When the reaction Mo(C6H6)2* → Mo(cyclo[CCHCHCHCHCH])(C6H6)* + H* on Si-terminated tetragonal MoSi2(112) precovered with 4.8 H per nm² (1.65 nm² cell) is calculated with RPBE//rev-vdW-DF2 (remark: the surface itself rearranges; any barrier to entering the layer is left out), the energy of the transition state relative to the gas-phase reactant is 1.82 eV.
When an N atom (in C6H17N3Zr; bonded to 2 C and Zr; accepting an H bond from O) of the adsorbed product of the step O-Zr(NMe2)3* + O → O-Zr(NMe2)2(NMeCH2)* + OH (earlier: Zr(NMe2)4 binds at O-H and loses NMe2 as HNMe2) on α-cristobalite SiO$_2$ (101) with silanol number α$_{OH}$ = 4.9 nm⁻² (single silanols) (coverage 0.61 per nm²) is calculated with HSE06 ΔSCF on r2SCAN+rVV10 geometries (remark: not checked against measurements; the product may have lower forms), the core-level N 1s binding-energy shift (relative to N bonded to 2 C and Zr in gaseous Zr(NMe2)4) is 0.86 eV.